Relaxed structures from a DFT study of Bi on Te's site in Mg3CdTe4 (P-43m)

They can include metastable forms and reference structures, such as a clean host or a free molecule. Learned potentials proposed many of the starting structures, and made any amorphous part.

A periodic cell (BiCd6Mg18Te23, charge +3), relaxed in r2SCAN+rVV10 with forces of up to 0.22 eV/Å left:
48
Lattice="6.4584 -6.4584 6.4584 6.4584 -6.4584 -6.4584 6.4584 12.9167 0" pbc="T T T"
Te 8.274 1.509 -4.794
Te 11.244 4.834 -4.767
Te 11.204 -2.019 -4.714
Bi 8.625 -3.546 -4.296
Mg 9.591 6.484 -3.261
Mg 9.809 -0.039 -3.173
Mg 12.876 3.263 -3.166
Mg 9.724 -6.173 -3.127
Mg 5.688 -2.703 -2.601
Te 4.896 1.454 -1.856
Te 8.094 -7.977 -1.729
Te 8.232 -1.956 -1.75
Te 17.646 1.703 -1.689
Te 8.066 4.731 -1.665
Te 14.589 -1.681 -1.621
Te 11.335 1.579 -1.589
Te 8.076 11.221 -1.633
Te 11.111 8.007 -1.488
Te 11.517 -4.976 -1.43
Mg 3.919 3.751 -0.805
Cd 6.652 6.666 -0.296
Mg 16.008 3.251 -0.052
Mg 16.166 -3.251 0.028
Cd 12.948 -0.083 0.016
Mg 9.747 3.226 -0.037
Cd 12.908 6.382 0.007
Mg 9.843 -3.423 0.096
Mg 9.52 9.617 0.144
Cd 13.089 -6.634 0.202
Cd 6.188 0.156 0.222
Te 8.139 1.578 1.519
Te 11.149 -8.097 1.608
Te 7.965 -4.776 1.587
Te 14.506 1.632 1.601
Te 11.262 4.803 1.643
Te 11.324 -1.705 1.668
Te 4.643 -1.583 1.68
Te 7.936 8.012 1.727
Mg 9.468 -6.457 3.113
Mg 13.039 -3.345 3.09
Mg 9.65 -0.058 3.122
Mg 6.379 -3.197 3.177
Mg 12.872 3.176 3.191
Mg 9.655 6.415 3.207
Mg 6.624 3.003 3.367
Te 8.072 -1.663 4.752
Te 11.185 1.592 4.769
Cd 12.474 6.111 6.052

A periodic cell (BiCd12Mg36Te47, charge +3), relaxed in r2SCAN+rVV10:
96
Lattice="6.4584 12.9167 6.4584 6.4584 6.4584 -12.9167 -6.4584 12.9167 -6.4584" pbc="T T T"
Mg 0.062 16.135 -16.142
Te 1.658 17.886 -14.67
Te 1.783 23.873 -14.69
Mg 3.231 16.241 -13.04
Cd 0.04 19.34 -12.89
Mg 3.367 22.426 -12.772
Te 1.58 14.639 -11.467
Te 4.704 11.414 -11.421
Te 4.848 17.653 -11.27
Te -1.699 17.778 -11.304
Te 4.835 24.202 -11.276
Te 1.644 20.93 -11.22
Mg 3.074 13.021 -9.837
Mg -0.065 16.081 -9.829
Mg 6.513 16.14 -9.664
Mg 3.261 19.268 -9.678
Mg 0.019 22.552 -9.68
Mg 6.436 22.566 -9.694
Mg 3.234 25.768 -9.647
Mg 5.718 10.317 -9.191
Te 1.639 11.313 -8.18
Te 4.789 14.512 -8.19
Te 4.801 8.021 -8.11
Te -1.625 14.48 -8.142
Te 1.597 17.591 -8.139
Te 8.138 17.737 -8.09
Te 4.798 20.96 -8.111
Te 1.612 24.147 -8.088
Te 8.069 24.179 -8.134
Te 4.808 27.493 -8.146
Mg -2.707 16.777 -7.231
Cd 0.272 19.599 -6.783
Mg 3.118 9.624 -6.543
Mg 3.249 16.105 -6.455
Mg 9.679 16.088 -6.487
Cd 6.456 19.355 -6.495
Mg 3.243 22.574 -6.476
Mg 9.598 22.581 -6.481
Cd 6.414 25.811 -6.542
Mg -3.201 9.68 -6.414
Cd 0.058 12.883 -6.443
Cd 6.157 13.142 -6.214
Te 1.471 8.184 -4.909
Te 4.808 11.135 -4.886
Te 4.856 17.69 -4.869
Te 4.808 24.198 -4.868
Te -1.728 11.435 -4.824
Te 1.714 14.476 -4.833
Te 8.122 14.485 -4.833
Te 11.244 17.681 -4.791
Te 1.658 20.942 -4.819
Te 8.043 21.011 -4.846
Te -1.756 17.411 -4.705
Bi -4.258 15.808 -4.274
Mg 3.097 6.567 -3.412
Mg -0.094 9.793 -3.253
Mg 9.607 19.377 -3.289
Mg 0.007 22.55 -3.271
Mg 6.423 22.617 -3.262
Mg 3.192 25.837 -3.327
Mg 3.271 12.813 -3.231
Mg 6.467 16.115 -3.238
Mg 3.298 19.307 -3.246
Mg -3.21 19.393 -3.234
Mg -3.115 13.195 -3.135
Mg 0.159 15.97 -3.114
Te 1.519 4.959 -1.778
Te 4.74 8.046 -1.68
Te -1.667 8.124 -1.699
Te 4.829 14.501 -1.685
Te 8.069 17.743 -1.668
Te 4.791 21.038 -1.673
Te 1.69 24.14 -1.693
Te 1.675 11.207 -1.641
Te 1.666 17.739 -1.649
Te -1.61 20.963 -1.645
Te -1.402 14.478 -1.425
Mg 9.676 16.158 -0.057
Cd 6.388 19.354 -0.066
Cd -0.005 6.603 -0.027
Mg 3.266 9.685 0.035
Cd 6.447 12.897 -0.031
Mg 3.236 16.098 -0.04
Cd 0.042 19.349 0.012
Cd 0.182 12.771 0.155
Te 8.091 14.55 1.563
Te 4.798 17.719 1.586
Te 1.653 21.002 1.632
Te 1.674 8.074 1.654
Te 4.853 11.277 1.653
Te 1.694 14.559 1.681
Mg 6.458 16.127 3.114
Mg 3.264 12.928 3.235
Mg 3.226 19.337 3.205
Te 4.852 14.613 4.828
Cd 6.077 12.483 6.055

A periodic cell (BiCd6Mg18Te23, charge +2, atomic moments summing to 0.6 μB), relaxed in r2SCAN+rVV10 with forces of up to 0.15 eV/Å left:
48
Lattice="6.4584 -6.4584 6.4584 6.4584 -6.4584 -6.4584 6.4584 12.9167 0" pbc="T T T"
Te 8.181 1.567 -4.731
Te 11.213 4.812 -4.743
Bi 8.146 -4.321 -4.292
Mg 9.815 -0.113 -3.286
Mg 5.748 -3.133 -3.219
Mg 12.867 3.196 -3.201
Mg 9.56 6.473 -3.245
Mg 9.932 -6.454 -3.066
Te 8.213 -2.194 -2.141
Te 11.213 -11.151 -1.661
Te 8.007 -7.96 -1.747
Te 4.851 1.564 -1.716
Te 8.08 4.773 -1.658
Te 11.57 -4.855 -1.588
Te 14.658 -1.61 -1.572
Te 11.27 1.563 -1.623
Te 11.062 8.034 -1.52
Mg 9.806 -3.365 -0.08
Mg 15.97 3.31 -0.074
Mg 3.56 3.351 -0.068
Cd 6.557 6.515 -0.075
Mg 16.154 -3.297 0.038
Cd 12.929 -0.032 0.005
Mg 9.728 3.237 -0.045
Cd 12.867 6.472 0.014
Cd 13.069 -6.516 0.109
Mg 9.557 9.721 0.063
Cd 6.216 0.285 0.304
Te 11.041 -7.914 1.498
Te 8.03 -4.734 1.549
Te 4.814 -1.665 1.644
Te 11.271 -1.696 1.583
Te 8.239 1.57 1.633
Te 14.509 1.676 1.606
Te 5.075 4.822 1.64
Te 11.265 4.834 1.638
Te 8.051 8.112 1.681
Mg 9.515 -6.36 3.188
Mg 6.513 -3.2 3.247
Mg 12.946 -3.241 3.17
Mg 12.886 3.232 3.221
Mg 9.683 6.485 3.209
Mg 9.758 -0.101 3.274
Mg 6.678 3.228 3.255
Te 8.045 -8.029 4.848
Te 11.289 1.622 4.823
Te 8.161 -1.722 4.913
Cd 12.449 6.191 6.162

A periodic cell (BiCd6Mg18Te23, charge +2, atomic moments summing to 0.6 μB), relaxed in r2SCAN+rVV10 with forces of up to 0.12 eV/Å left:
48
Lattice="6.4584 -6.4584 6.4584 6.4584 -6.4584 -6.4584 6.4584 12.9167 0" pbc="T T T"
Bi 7.775 -4.086 -5.569
Te 8.226 1.633 -4.841
Te 11.352 4.88 -4.811
Mg 6.229 -2.938 -3.294
Mg 12.912 3.186 -3.253
Mg 6.632 3.251 -3.281
Mg 9.74 -0.017 -3.213
Mg 9.718 6.449 -3.183
Mg 10.034 -6.812 -2.826
Te 5.079 1.502 -1.787
Te 4.887 -4.777 -1.698
Te 8.136 -1.699 -1.706
Te 8.122 11.217 -1.66
Te 11.304 -4.742 -1.644
Te 14.568 -1.645 -1.57
Te 11.307 1.613 -1.618
Te 17.619 1.705 -1.609
Te 8.187 4.777 -1.575
Te 14.443 4.837 -1.612
Mg 3.861 3.28 -0.217
Cd 6.404 -6.401 0.043
Mg 3.274 -3.265 -0.015
Mg 9.657 -3.235 0.03
Mg 16.233 -3.195 0.002
Cd 6.634 -0.043 0.003
Cd 12.888 -0.03 0.033
Cd 6.61 6.475 0.018
Mg 9.743 3.157 0.077
Mg 15.983 3.234 0.075
Cd 12.817 -6.295 0.165
Te 11.018 -7.903 1.591
Te 4.842 -1.584 1.582
Te 8.02 -4.75 1.662
Te 11.285 -1.709 1.687
Te 14.524 1.556 1.692
Te 4.966 4.849 1.683
Te 11.295 4.827 1.668
Te 8.172 8.118 1.665
Te 8.181 1.508 1.75
Mg 6.356 -3.245 3.217
Mg 6.584 3.219 3.237
Mg 12.89 3.173 3.222
Mg 9.659 6.403 3.249
Mg 9.555 -6.337 3.302
Mg 9.809 -0.083 3.334
Te 11.33 1.58 4.898
Te 7.908 -1.877 5.211
Cd 12.8 6.322 6.202

A periodic cell (BiCd6Mg18Te23, charge +2, atomic moments summing to 0.6 μB), relaxed in r2SCAN+rVV10 with forces of up to 0.19 eV/Å left:
48
Lattice="6.4584 -6.4584 6.4584 6.4584 -6.4584 -6.4584 6.4584 12.9167 0" pbc="T T T"
Te 11.212 4.826 -4.754
Te 8.214 1.567 -4.7
Bi 8.298 -4.079 -4.103
Mg 5.82 -2.95 -3.16
Mg 9.857 -0.042 -3.202
Mg 6.521 3.199 -3.239
Mg 12.907 3.238 -3.226
Mg 9.596 6.502 -3.222
Mg 9.895 -6.331 -2.991
Te 8.251 -1.982 -1.868
Te 11.217 -11.162 -1.655
Te 8.056 -7.982 -1.725
Te 4.822 1.577 -1.692
Te 14.653 -1.656 -1.639
Te 11.36 1.611 -1.599
Te 8.111 4.791 -1.633
Te 11.158 8.088 -1.561
Te 11.608 -4.82 -1.507
Mg 3.505 3.453 -0.168
Cd 6.509 6.481 -0.074
Mg 9.862 -3.347 0.038
Mg 16.142 -3.289 0.037
Cd 12.984 -0.068 -0.018
Mg 9.756 3.237 -0.033
Mg 15.998 3.293 -0.042
Cd 12.897 6.456 -0.003
Cd 13.109 -6.522 0.144
Cd 6.315 0.059 0.101
Mg 9.582 9.7 0.066
Te 11.033 -7.865 1.509
Te 8.205 1.513 1.521
Te 7.994 -4.71 1.564
Te 11.352 -1.672 1.64
Te 14.523 1.651 1.608
Te 11.276 4.852 1.641
Te 4.725 -1.585 1.663
Te 5.001 4.787 1.679
Te 8.031 8.092 1.652
Mg 9.482 -6.322 3.2
Mg 6.429 -3.16 3.206
Mg 9.753 -0.057 3.217
Mg 6.672 3.143 3.201
Mg 12.882 3.208 3.2
Mg 9.676 6.498 3.201
Te 8.115 -1.66 4.82
Te 11.273 1.621 4.823
Te 14.521 4.841 4.817
Cd 12.448 6.126 6.094

A periodic cell (BiCd6Mg18Te23, charge +4, atomic moments summing to 0.5 μB), relaxed in r2SCAN+rVV10 with forces of up to 0.28 eV/Å left:
48
Lattice="6.4584 -6.4584 6.4584 6.4584 -6.4584 -6.4584 6.4584 12.9167 0" pbc="T T T"
Te 11.257 4.802 -4.796
Bi 9.432 -3.489 -3.493
Mg 12.885 3.185 -3.269
Mg 9.622 6.431 -3.28
Mg 9.695 0.2 -3.235
Mg 10.079 -6.989 -2.795
Mg 5.933 -2.881 -2.825
Te 4.809 1.537 -1.761
Te 17.686 1.676 -1.68
Te 8.092 4.735 -1.697
Te 8.109 11.216 -1.658
Te 11.39 -4.847 -1.576
Te 8.064 -1.553 -1.59
Te 14.571 -1.602 -1.6
Te 11.304 1.64 -1.612
Te 14.45 4.758 -1.608
Te 11.197 7.982 -1.594
Mg 3.661 3.671 -0.571
Cd 6.664 6.654 -0.332
Mg 16.149 -3.209 -0.01
Cd 12.895 -0.02 -0.009
Mg 15.999 3.097 -0.003
Mg 9.739 3.271 -0.036
Cd 12.844 6.387 0.032
Mg 9.572 9.564 0.014
Mg 9.705 -3.22 0.134
Cd 13.109 -6.721 0.219
Cd 6.2 0.218 0.235
Te 8.065 -4.875 1.538
Te 11.153 -8.137 1.556
Te 14.537 -4.81 1.57
Te 4.806 -1.754 1.567
Te 8.123 1.654 1.551
Te 4.893 4.901 1.598
Te 11.284 -1.625 1.658
Te 14.476 1.573 1.655
Te 11.252 4.804 1.671
Te 8.016 8.02 1.652
Mg 6.468 -3.358 3.143
Mg 9.556 -6.49 3.153
Mg 12.916 -3.261 3.164
Mg 9.665 0.033 3.154
Mg 12.887 3.193 3.197
Mg 6.668 3.253 3.225
Mg 9.662 6.442 3.204
Te 8.007 -1.621 4.683
Te 11.2 1.642 4.786
Cd 12.521 6.082 6.058

A periodic cell (BiCd6Mg18Te23, charge +4, net moment 1 μB), relaxed in HSE06 with forces of up to 0.13 eV/Å left:
48
Lattice="6.4584 -6.4584 6.4584 6.4584 -6.4584 -6.4584 6.4584 12.9167 0" pbc="T T T"
Te 8.203 1.588 -4.885
Te 11.28 4.832 -4.775
Te 11.277 -1.771 -4.736
Bi 8.926 -3.378 -4.129
Mg 9.592 6.417 -3.253
Mg 9.772 0.164 -3.2
Mg 12.868 3.211 -3.2
Mg 10.049 -6.901 -2.855
Mg 5.711 -2.691 -2.589
Te 8.243 -1.815 -1.773
Te 4.851 1.511 -1.813
Te 11.219 -11.208 -1.677
Te 11.392 -4.894 -1.615
Te 14.555 -1.617 -1.575
Te 8.019 4.723 -1.647
Te 14.486 4.779 -1.592
Te 8.114 11.218 -1.631
Te 11.314 1.635 -1.544
Te 11.148 7.983 -1.547
Mg 4.105 3.954 -0.895
Cd 6.663 6.741 -0.345
Mg 16.184 -3.191 0.001
Mg 9.733 3.288 -0.002
Cd 12.869 6.409 0.037
Cd 13.012 -6.52 0.095
Mg 9.817 -3.367 0.081
Cd 12.892 -0.054 0.066
Mg 16.038 3.141 0.052
Mg 9.529 9.545 0.083
Cd 6.128 0.295 0.291
Te 11.228 -8.103 1.581
Te 8.056 -4.841 1.552
Te 4.833 -1.77 1.571
Te 8.131 1.632 1.56
Te 11.27 -1.697 1.703
Te 14.486 1.586 1.673
Te 11.261 4.826 1.682
Te 7.962 8 1.714
Mg 9.53 -6.503 3.111
Mg 13.01 -3.342 3.092
Mg 6.528 -3.313 3.207
Mg 9.577 -0.052 3.157
Mg 12.879 3.194 3.211
Mg 9.657 6.43 3.242
Mg 6.654 3.132 3.33
Te 11.153 1.609 4.75
Te 8.084 -1.695 4.844
Cd 12.522 6.123 6.058

A periodic cell (BiCd6Mg18Te23, charge +3), relaxed in HSE06:
48
Lattice="6.4584 -6.4584 6.4584 6.4584 -6.4584 -6.4584 6.4584 12.9167 0" pbc="T T T"
Te 8.291 1.519 -4.793
Te 11.25 4.836 -4.768
Te 11.128 -2.078 -4.683
Bi 8.636 -3.581 -4.181
Mg 6.615 3.129 -3.357
Mg 9.811 -0.032 -3.163
Mg 12.893 3.264 -3.178
Mg 9.622 6.497 -3.248
Mg 9.758 -6.192 -3.055
Mg 5.75 -2.668 -2.668
Te 4.949 1.442 -1.86
Te 8.09 -7.979 -1.712
Te 8.268 -1.949 -1.716
Te 17.654 1.714 -1.686
Te 8.104 4.739 -1.653
Te 14.597 -1.674 -1.622
Te 11.357 1.579 -1.593
Te 8.085 11.239 -1.632
Te 11.156 8.058 -1.518
Te 11.547 -4.947 -1.41
Mg 3.907 3.696 -0.794
Cd 6.711 6.707 -0.319
Mg 16.177 -3.245 0.022
Cd 12.964 -0.081 0.025
Mg 9.775 3.222 -0.027
Mg 16.012 3.248 -0.046
Cd 12.911 6.42 0.007
Mg 9.874 -3.418 0.132
Mg 9.56 9.649 0.126
Cd 13.106 -6.622 0.206
Cd 6.22 0.16 0.247
Te 8.166 1.588 1.548
Te 11.131 -8.05 1.59
Te 7.979 -4.762 1.6
Te 14.521 1.63 1.613
Te 11.28 4.822 1.638
Te 11.347 -1.694 1.694
Te 4.65 -1.562 1.702
Te 7.986 8.039 1.716
Mg 9.477 -6.435 3.132
Mg 6.387 -3.181 3.181
Mg 9.673 -0.052 3.157
Mg 12.891 3.196 3.185
Mg 9.671 6.422 3.21
Mg 6.628 3.022 3.363
Te 8.086 -1.664 4.769
Te 11.216 1.61 4.774
Cd 12.48 6.122 6.057

A periodic cell (BiCd6Mg18Te23, charge +2, net moment 1 μB), relaxed in HSE06:
48
Lattice="6.4584 -6.4584 6.4584 6.4584 -6.4584 -6.4584 6.4584 12.9167 0" pbc="T T T"
Te 8.176 1.6 -4.753
Te 11.262 4.818 -4.777
Te 10.832 -2.108 -4.577
Bi 8.736 -4.184 -4.354
Mg 12.93 3.235 -3.214
Mg 9.685 6.509 -3.234
Mg 9.983 -6.511 -3.053
Mg 12.942 -3.33 -3.096
Mg 6.351 -2.958 -3.093
Mg 9.628 -0.01 -3.068
Te 8.105 -8.036 -1.693
Te 4.857 -4.806 -1.662
Te 4.898 1.526 -1.716
Te 17.675 1.689 -1.663
Te 8.135 4.772 -1.672
Te 14.55 -1.628 -1.624
Te 11.325 1.622 -1.628
Te 8.122 11.23 -1.634
Te 11.389 -4.833 -1.4
Te 8.084 -1.599 -1.438
Mg 3.438 3.473 -0.577
Cd 6.739 6.738 -0.36
Cd 6.474 -6.448 -0.029
Mg 16.102 -3.219 0.045
Cd 12.925 -0.015 0.02
Mg 9.752 3.236 0.004
Mg 16.05 3.241 -0.005
Mg 9.7 9.632 0.021
Mg 9.708 -3.233 0.114
Cd 6.441 0.046 0.14
Cd 12.991 -6.506 0.181
Te 11.203 -8.101 1.613
Te 8.072 -4.846 1.641
Te 4.812 -1.672 1.625
Te 14.529 1.631 1.642
Te 8.092 1.726 1.631
Te 11.307 4.855 1.618
Te 11.304 -1.612 1.686
Te 8.069 8.069 1.654
Mg 9.636 -6.469 3.195
Mg 6.447 -3.263 3.176
Mg 12.939 -3.256 3.182
Mg 9.662 0.05 3.154
Mg 12.896 3.228 3.192
Mg 9.678 6.423 3.208
Te 7.978 -1.527 4.711
Te 11.21 1.673 4.812
Cd 12.525 6.1 6.066

A periodic cell (BiCd6Mg18Te23, charge +1, net moment 2 μB), relaxed in HSE06:
48
Lattice="6.4584 -6.4584 6.4584 6.4584 -6.4584 -6.4584 6.4584 12.9167 0" pbc="T T T"
Te 11.313 -1.618 -4.764
Te 8.116 1.658 -4.815
Te 11.272 4.832 -4.76
Bi 8.04 -4.796 -4.643
Mg 9.914 -6.589 -3.222
Mg 6.221 -3.056 -3.176
Mg 9.687 0.03 -3.212
Mg 12.923 3.212 -3.203
Mg 9.638 6.482 -3.211
Te 8.09 -8.033 -1.689
Te 8.104 -1.66 -1.675
Te 11.276 -11.222 -1.614
Te 11.311 -4.804 -1.643
Te 1.664 -1.621 -1.602
Te 14.576 -1.608 -1.607
Te 4.886 1.588 -1.639
Te 11.285 1.64 -1.61
Te 8.092 4.819 -1.614
Te 11.248 8.085 -1.617
Mg 3.456 3.349 -0.12
Cd 6.461 -6.444 -0.001
Cd 12.94 -6.411 0.023
Mg 9.696 -3.226 -0.007
Mg 16.162 -3.218 0.001
Cd 6.547 -0.004 0.012
Cd 12.913 0.003 0.016
Mg 9.705 3.243 0.022
Mg 16.085 3.27 -0.006
Cd 6.479 6.464 0.008
Mg 9.678 9.659 0.039
Te 11.188 -7.988 1.578
Te 8.097 -4.811 1.617
Te 4.934 -1.709 1.583
Te 11.277 -1.635 1.639
Te 14.538 1.659 1.637
Te 11.305 4.846 1.646
Te 8.126 1.633 1.659
Te 8.09 8.084 1.667
Mg 9.651 -6.405 3.239
Mg 6.519 -3.249 3.247
Mg 12.931 -3.21 3.221
Mg 12.912 3.238 3.245
Mg 9.706 6.461 3.242
Mg 9.71 -0.004 3.256
Mg 6.518 3.239 3.254
Te 11.3 1.637 4.849
Te 8.098 -1.642 4.879
Cd 12.753 6.327 6.342

A periodic cell (BiCd6Mg18Te23, net moment 1 μB), relaxed in HSE06:
48
Lattice="6.4584 -6.4584 6.4584 6.4584 -6.4584 -6.4584 6.4584 12.9167 0" pbc="T T T"
Te 11.28 4.846 -4.857
Te 11.3 -1.646 -4.81
Te 8.127 1.634 -4.826
Bi 7.97 -4.82 -4.704
Mg 9.681 6.458 -3.256
Mg 9.88 -6.426 -3.238
Mg 12.946 -3.222 -3.21
Mg 9.7 0.001 -3.223
Mg 12.898 3.268 -3.245
Mg 6.328 -3.148 -3.125
Te 8.105 -8.007 -1.717
Te 4.874 1.566 -1.681
Te 11.366 -4.811 -1.574
Te 8.112 -1.621 -1.619
Te 14.563 -1.623 -1.63
Te 11.293 1.645 -1.639
Te 8.092 4.819 -1.643
Te 11.205 8.089 -1.588
Mg 16.113 3.253 -0.06
Cd 12.96 -6.493 0.046
Cd 6.453 -6.448 -0.025
Mg 9.691 -3.236 0.003
Mg 16.164 -3.225 -0.013
Cd 6.507 0.002 0.019
Cd 12.914 0.002 -0.006
Mg 3.38 3.163 -0.025
Mg 9.683 3.218 -0.006
Cd 6.457 6.455 -0.019
Mg 9.623 9.708 0.02
Te 11.23 -8.08 1.609
Te 8.087 -4.829 1.621
Te 4.873 -1.663 1.606
Te 11.281 -1.635 1.636
Te 14.552 1.644 1.602
Te 11.287 4.818 1.606
Te 8.05 8.091 1.64
Te 8.111 1.626 1.666
Mg 9.642 -6.481 3.22
Mg 6.46 -3.264 3.235
Mg 12.932 -3.231 3.206
Mg 12.903 3.206 3.204
Mg 9.67 6.443 3.184
Mg 9.669 -0.052 3.263
Te 11.271 1.613 4.811
Te 14.507 4.81 4.803
Te 11.222 8.097 4.769
Te 8.106 -1.725 4.889
Cd 6.458 -6.383 6.412

A periodic cell (BiCd6Mg18Te23, charge -1), relaxed in HSE06 with forces of up to 0.11 eV/Å left:
48
Lattice="6.4584 -6.4584 6.4584 6.4584 -6.4584 -6.4584 6.4584 12.9167 0" pbc="T T T"
Cd 6.561 -6.373 -6.372
Te 11.268 4.809 -4.857
Bi 8.159 -4.758 -4.754
Te 8.11 1.614 -4.828
Mg 9.676 -6.482 -3.22
Mg 6.441 -3.23 -3.223
Mg 12.879 -3.227 -3.228
Mg 9.69 -0.028 -3.228
Mg 12.891 3.254 -3.231
Mg 9.722 6.443 -3.236
Te 14.551 -1.649 -1.652
Te 4.847 1.64 -1.669
Te 11.303 -4.842 -1.608
Te 8.082 -1.612 -1.608
Te 11.276 1.625 -1.635
Te 8.092 4.83 -1.646
Te 14.556 4.771 -1.601
Te 11.247 8.1 -1.604
Cd 6.468 -6.456 -0.026
Cd 12.926 -6.495 0.01
Mg 3.21 -3.194 0.004
Mg 9.682 -3.237 -0.018
Mg 16.144 -3.246 -0.009
Cd 6.441 0.015 0.016
Cd 12.925 -0.009 -0.013
Mg 3.218 3.221 -0.03
Mg 9.685 3.237 -0.014
Mg 16.178 3.19 0.003
Cd 6.469 6.477 -0.003
Te 11.251 -8.083 1.642
Te 8.094 -4.824 1.629
Te 4.843 -1.653 1.646
Te 11.285 -1.64 1.623
Te 14.564 1.605 1.634
Te 8.082 1.672 1.632
Te 4.836 4.84 1.608
Te 11.277 4.826 1.62
Te 8.081 8.117 1.642
Mg 9.666 -6.463 3.24
Mg 6.452 -3.256 3.238
Mg 12.936 -3.237 3.206
Mg 9.679 0.014 3.194
Mg 12.924 3.222 3.201
Mg 9.675 6.465 3.212
Te 8.101 -1.618 4.777
Te 11.282 1.63 4.795
Te 14.52 4.806 4.803
Te 11.277 8.052 4.809

A periodic cell (BiCd6Mg18Te23, charge +5), relaxed in HSE06:
48
Lattice="6.4584 -6.4584 6.4584 6.4584 -6.4584 -6.4584 6.4584 12.9167 0" pbc="T T T"
Te 11.264 4.811 -4.781
Te 11.25 -1.665 -4.741
Bi 9.373 -3.66 -3.793
Mg 9.576 6.385 -3.27
Mg 9.695 0.224 -3.207
Mg 12.853 3.186 -3.231
Mg 5.666 -2.842 -2.763
Mg 10.262 -7.232 -2.668
Te 8.152 -1.831 -1.891
Te 11.235 -4.728 -1.83
Te 4.753 1.593 -1.72
Te 7.997 4.686 -1.692
Te 11.252 -11.179 -1.639
Te 11.3 1.625 -1.565
Te 14.448 4.776 -1.616
Te 8.098 11.22 -1.624
Te 14.591 -1.568 -1.539
Te 11.103 7.943 -1.539
Mg 4.092 4.122 -0.927
Cd 6.8 6.755 -0.355
Mg 9.761 3.328 -0.053
Mg 16.201 -3.202 -0.021
Mg 15.93 3.086 0.012
Cd 12.841 6.389 0.042
Mg 9.694 -3.236 0.099
Cd 12.877 -0.031 0.066
Mg 9.533 9.572 0.079
Cd 6.086 0.374 0.339
Cd 13.238 -6.856 0.353
Te 11.082 -8.072 1.531
Te 8.076 -4.878 1.51
Te 14.574 -4.815 1.544
Te 4.897 -1.788 1.539
Te 8.134 1.706 1.517
Te 11.234 -1.665 1.693
Te 14.452 1.575 1.706
Te 11.258 4.812 1.698
Te 8.014 8.009 1.732
Mg 12.899 -3.355 3.111
Mg 9.588 0.05 3.109
Mg 9.508 -6.449 3.189
Mg 6.538 -3.385 3.156
Mg 12.857 3.184 3.244
Mg 6.759 3.311 3.232
Mg 9.71 6.456 3.265
Te 8.044 -1.633 4.715
Te 11.182 1.546 4.809
Cd 12.538 6.132 6.101

A periodic cell (BiCd6Mg18Te23, charge +1), relaxed in HSE06:
48
Lattice="6.4584 -6.4584 6.4584 6.4584 -6.4584 -6.4584 6.4584 12.9167 0" pbc="T T T"
Te 8.253 1.779 -4.879
Te 11.277 -1.669 -4.779
Te 11.665 5.203 -4.632
Bi 7.365 -5.519 -4.547
Mg 12.938 -3.29 -3.193
Mg 9.636 0.001 -3.244
Mg 9.616 -6.671 -3.09
Mg 6.184 -3.279 -3.11
Mg 12.934 3.232 -3.07
Mg 9.686 6.483 -3.084
Te 11.223 -4.851 -1.665
Te 8.054 -1.71 -1.72
Te 4.877 1.567 -1.719
Te 14.579 -1.653 -1.615
Te 11.242 1.588 -1.621
Te 8.059 4.793 -1.609
Te 14.554 4.704 -1.392
Te 11.144 8.099 -1.395
Mg 3.576 3.528 -0.377
Cd 13.005 -6.297 -0.011
Mg 9.682 -3.209 -0.024
Mg 16.377 -3.003 0.024
Cd 6.518 -0.035 -0.041
Cd 12.92 -0.025 -0.012
Mg 9.672 3.204 0.002
Cd 6.436 6.449 0.004
Mg 9.787 -9.766 0.124
Cd 12.898 6.449 0.072
Mg 9.563 9.753 0.129
Te 11.397 -8.034 1.568
Te 8.093 -4.788 1.625
Te 4.8 -1.555 1.6
Te 11.268 -1.626 1.636
Te 14.596 1.528 1.645
Te 8.079 1.611 1.622
Te 11.25 4.782 1.644
Te 7.966 8.111 1.672
Mg 9.72 -6.469 3.093
Mg 6.431 -3.169 3.123
Mg 12.902 3.133 3.134
Mg 9.598 6.422 3.139
Mg 12.951 -3.224 3.167
Mg 9.691 0.034 3.227
Te 14.644 4.705 4.612
Te 11.155 8.182 4.615
Te 8.048 -1.604 4.799
Te 11.288 1.661 4.856
Cd 6.72 -6.194 5.741

A periodic cell (BiCd6Mg18Te23, charge +5), relaxed in DD-RSH-CAM:
48
Lattice="6.4584 -6.4584 6.4584 6.4584 -6.4584 -6.4584 6.4584 12.9167 0" pbc="T T T"
Te 11.259 4.805 -4.78
Te 11.242 -1.673 -4.74
Bi 9.367 -3.663 -3.798
Mg 9.576 6.382 -3.271
Mg 9.697 0.228 -3.205
Mg 12.854 3.188 -3.231
Mg 5.662 -2.844 -2.761
Mg 10.259 -7.234 -2.672
Te 8.154 -1.837 -1.897
Te 11.224 -4.724 -1.839
Te 4.757 1.595 -1.729
Te 7.999 4.683 -1.694
Te 11.248 -11.177 -1.644
Te 11.297 1.632 -1.567
Te 14.454 4.768 -1.615
Te 8.101 11.215 -1.629
Te 14.597 -1.573 -1.541
Te 11.094 7.948 -1.54
Mg 4.082 4.111 -0.927
Cd 6.806 6.762 -0.356
Mg 9.758 3.327 -0.051
Mg 16.2 -3.205 -0.02
Mg 15.935 3.085 0.016
Cd 12.84 6.389 0.041
Mg 9.693 -3.237 0.104
Cd 12.877 -0.03 0.066
Mg 9.534 9.577 0.081
Cd 6.093 0.369 0.332
Cd 13.238 -6.855 0.353
Te 11.079 -8.074 1.538
Te 8.079 -4.875 1.517
Te 14.578 -4.812 1.549
Te 4.898 -1.793 1.544
Te 8.136 1.71 1.522
Te 11.23 -1.669 1.696
Te 14.458 1.578 1.71
Te 11.252 4.809 1.701
Te 8.02 8.018 1.738
Mg 12.903 -3.352 3.11
Mg 9.592 0.054 3.108
Mg 9.509 -6.449 3.191
Mg 6.538 -3.385 3.159
Mg 12.856 3.184 3.241
Mg 6.762 3.312 3.233
Mg 9.709 6.457 3.263
Te 8.047 -1.63 4.707
Te 11.18 1.55 4.806
Cd 12.544 6.138 6.108
